First-principles data

Formula; Space group; Theory; Remark; Result
Sb2STe2; P2/m; PET-OMAD-S+D3(BJ) (machine-learned potential); -; "Hill-averaged shear modulus GH 22.19 GPa; modulus of elasticity (Hill average) 57.37 GPa; Poisson's ratio (Voigt–Reuss–Hill average) 0.293"
Rb2CdNiF6; Fm-3m; DFT (r2SCAN); not the ground state; "Hill-averaged shear modulus GH 35.01 GPa; modulus of elasticity (Hill average) 91.09 GPa; C11 140.4 GPa; C12 44.05 GPa; C44 28.22 GPa; highest spin magnetic moment among all atomic sites 1.755 Bohr magnetons"
La2Pd5Pt7Sb2; Fmm2; PET-MAD-S 1.6 (machine-learned potential); -; "Hill-averaged shear modulus GH 49.79 GPa; modulus of elasticity (Hill average) 134.1 GPa; highest phonon frequency at q = 0 for the cell used in the calculation 171.5 cm⁻¹; alloy formation enthalpy from the P4/mmm parent compounds LaPd6Sb and LaPt6Sb -13.47 meV atom⁻¹; Poisson's ratio (Voigt–Reuss–Hill average) 0.346; isotropic aggregate VP 3.854 km s⁻¹"
Ga2AlAs2Sb; Imm2; DFT (r2SCAN); -; "Hill-averaged shear modulus GH 41.33 GPa; modulus of elasticity (Hill average) 102.5 GPa; Poisson's ratio (Voigt–Reuss–Hill average) 0.239; isotropic aggregate VP 4.967 km s⁻¹; transverse acoustic velocity vT in polycrystalline form 2.908 km s⁻¹; Debye temperature from elastic constants 329.2 K"
Zr3CoBi; P21/m; MACE-MPA-0 (machine-learned potential); -; "Hill-averaged shear modulus GH 35.95 GPa; modulus of elasticity (Hill average) 93.63 GPa; Poisson's ratio (Voigt–Reuss–Hill average) 0.302; isotropic aggregate VP 3.886 km s⁻¹; transverse acoustic velocity vT in polycrystalline form 2.069 km s⁻¹; Debye temperature from elastic constants 247.8 K"
Pd5Sn; C2/m; PET-OMat-S (machine-learned potential); -; "Hill-averaged shear modulus GH 42.19 GPa; modulus of elasticity (Hill average) 116.0 GPa; Poisson's ratio (Voigt–Reuss–Hill average) 0.374; isotropic aggregate VP 4.321 km s⁻¹; transverse acoustic velocity vT in polycrystalline form 1.937 km s⁻¹; Debye temperature from elastic constants 258.0 K"
Cd3Hg2S5; Imm2; PET-OMat-S (machine-learned potential); -; "Hill-averaged shear modulus GH 17.56 GPa; modulus of elasticity (Hill average) 47.30 GPa; Poisson's ratio (Voigt–Reuss–Hill average) 0.347; isotropic aggregate VP 3.647 km s⁻¹; transverse acoustic velocity vT in polycrystalline form 1.765 km s⁻¹; Debye temperature from elastic constants 198.1 K"
MgSiSbAs; I2_12_12_1; PET-OMAD-S (machine-learned potential); -; "Hill-averaged shear modulus GH 21.10 GPa; modulus of elasticity (Hill average) 55.61 GPa; Poisson's ratio (Voigt–Reuss–Hill average) 0.318; isotropic aggregate VP 4.490 km s⁻¹; transverse acoustic velocity vT in polycrystalline form 2.320 km s⁻¹; Debye temperature from elastic constants 259.8 K"
Sr4SnPbS6; C2; SevenNet-l3i5 (machine-learned potential); -; "Hill-averaged shear modulus GH 25.86 GPa; modulus of elasticity (Hill average) 66.18 GPa; highest phonon frequency at q = 0 for the cell used in the calculation 229.8 cm⁻¹; alloy formation enthalpy from the C2/c parent compounds Sr2SnS3 and Sr2PbS3 0.990 meV atom⁻¹; Poisson's ratio (Voigt–Reuss–Hill average) 0.279; isotropic aggregate VP 4.396 km s⁻¹"
Mg2Zn3S3O2; P1; hybrid DFT (HSE06); -; "Hill-averaged shear modulus GH 34.19 GPa; modulus of elasticity (Hill average) 90.89 GPa; alloy formation enthalpy from the C2 parent compounds Mg2Zn3O5 and Mg2Zn3S5 33.90 meV atom⁻¹; Poisson's ratio (Voigt–Reuss–Hill average) 0.329; isotropic aggregate VP 6.009 km s⁻¹; transverse acoustic velocity vT in polycrystalline form 3.031 km s⁻¹"
HfU3N4; Pm-3m; DFT (r2SCAN); doubtful; "Hill-averaged shear modulus GH 59.18 GPa; modulus of elasticity (Hill average) 162.9 GPa; highest phonon frequency at q = 0 for the cell used in the calculation 431.1 cm⁻¹; alloy formation enthalpy from the Fm-3m parent compounds UN and HfN 40.69 meV atom⁻¹; Poisson's ratio (Voigt–Reuss–Hill average) 0.377; isotropic aggregate VP 4.563 km s⁻¹"
V4Mn3Mo; Im-3m; PET-OMat-S (machine-learned potential); -; "Hill-averaged shear modulus GH 99.27 GPa; modulus of elasticity (Hill average) 258.2 GPa; highest phonon frequency at q = 0 for the cell used in the calculation 333.7 cm⁻¹; alloy formation enthalpy from the Pm-3m parent compounds VMo and VMn 44.07 meV atom⁻¹; Poisson's ratio (Voigt–Reuss–Hill average) 0.301; isotropic aggregate VP 6.739 km s⁻¹"
Ag2HgGeSSe3; Cm; PET-MAD-S 1.6+D3(BJ) (machine-learned potential); -; "Hill-averaged shear modulus GH 12.83 GPa; modulus of elasticity (Hill average) 35.09 GPa; Poisson's ratio (Voigt–Reuss–Hill average) 0.367; isotropic aggregate VP 3.123 km s⁻¹; transverse acoustic velocity vT in polycrystalline form 1.430 km s⁻¹; Debye temperature from elastic constants 163.9 K"
SiSe2; I-42d; DFT (r2SCAN); -; "Hill-averaged shear modulus GH 17.37 GPa; modulus of elasticity (Hill average) 42.23 GPa; Poisson's ratio (Voigt–Reuss–Hill average) 0.215; isotropic aggregate VP 3.507 km s⁻¹; transverse acoustic velocity vT in polycrystalline form 2.112 km s⁻¹; Debye temperature from elastic constants 233.4 K"
K2Pd3Te4; Fmmm; DFT-PBEsol; -; "Hill-averaged shear modulus GH 7.15 GPa; modulus of elasticity (Hill average) 19.05 GPa; Poisson's ratio (Voigt–Reuss–Hill average) 0.333; isotropic aggregate VP 2.219 km s⁻¹; transverse acoustic velocity vT in polycrystalline form 1.110 km s⁻¹; Debye temperature from elastic constants 120.8 K"
SrAuP; Cmc2_1; DFT-PBEsol; -; "Hill-averaged shear modulus GH 22.94 GPa; modulus of elasticity (Hill average) 59.09 GPa; Poisson's ratio (Voigt–Reuss–Hill average) 0.288; isotropic aggregate VP 3.244 km s⁻¹; transverse acoustic velocity vT in polycrystalline form 1.770 km s⁻¹; Debye temperature from elastic constants 204.2 K"
CsAlTe2; C2/c; PET-MAD-S 1.6 (machine-learned potential); -; "Hill-averaged shear modulus GH 7.06 GPa; modulus of elasticity (Hill average) 17.61 GPa; Poisson's ratio (Voigt–Reuss–Hill average) 0.247; isotropic aggregate VP 2.255 km s⁻¹; transverse acoustic velocity vT in polycrystalline form 1.307 km s⁻¹; Debye temperature from elastic constants 124.6 K"
Zr6Mo3W; Amm2; PET-MAD-S 1.6 (machine-learned potential); -; "Hill-averaged shear modulus GH 10.37 GPa; modulus of elasticity (Hill average) 29.99 GPa; highest phonon frequency at q = 0 for the cell used in the calculation 192.0 cm⁻¹; alloy formation enthalpy from the I4/mmm parent compounds Zr3W2 and Zr3Mo2 2.741 meV atom⁻¹; Poisson's ratio (Voigt–Reuss–Hill average) 0.446; isotropic aggregate VP 3.542 km s⁻¹"
Sc2MnC2; C2/m; DFT-PBEsol; -; "Hill-averaged shear modulus GH 79.29 GPa; modulus of elasticity (Hill average) 201.0 GPa; Poisson's ratio (Voigt–Reuss–Hill average) 0.268; isotropic aggregate VP 7.542 km s⁻¹; transverse acoustic velocity vT in polycrystalline form 4.249 km s⁻¹; Debye temperature from elastic constants 602.1 K"
CdHgZn2S3Se; Cm; Stillinger-Weber (force field); -; "Hill-averaged shear modulus GH 31.08 GPa; modulus of elasticity (Hill average) 81.31 GPa; highest phonon frequency at q = 0 for the cell used in the calculation 428.8 cm⁻¹; alloy formation enthalpy from the Cm parent compounds Hg2Zn2S3Se and Cd2Zn2S3Se 2.525 meV atom⁻¹; Poisson's ratio (Voigt–Reuss–Hill average) 0.308; isotropic aggregate VP 4.493 km s⁻¹"
Cd4ZnSeTe4; I-4m2; Stillinger-Weber (force field); -; "Hill-averaged shear modulus GH 21.50 GPa; modulus of elasticity (Hill average) 55.91 GPa; C11 79.61 GPa; C12 26.53 GPa; C13 34.63 GPa; C33 68.69 GPa"
ordered Hf0.5Zr1.5Pd; P4mm; PET-OMAD-S (machine-learned potential); -; "Hill-averaged shear modulus GH 37.51 GPa; modulus of elasticity (Hill average) 102.2 GPa; C11 179.8 GPa; C12 91.85 GPa; C13 116.7 GPa; C33 124.3 GPa"
RbK7H2Cl2Br4; Cm; PET-OMat-S (machine-learned potential); -; "Hill-averaged shear modulus GH 7.47 GPa; modulus of elasticity (Hill average) 18.90 GPa; highest phonon frequency at q = 0 for the cell used in the calculation 499.6 cm⁻¹; alloy formation enthalpy from the P2/m parent compounds K4HClBr2 and Rb4HClBr2 2.882 meV atom⁻¹; Poisson's ratio (Voigt–Reuss–Hill average) 0.265; isotropic aggregate VP 3.191 km s⁻¹"
ordered K1.5Na1.5Bi; P3m1; DFT-PBEsol; -; "Hill-averaged shear modulus GH 8.20 GPa; modulus of elasticity (Hill average) 20.68 GPa; C11 29.03 GPa; C12 10.49 GPa; C13 6.15 GPa; C33 26.71 GPa"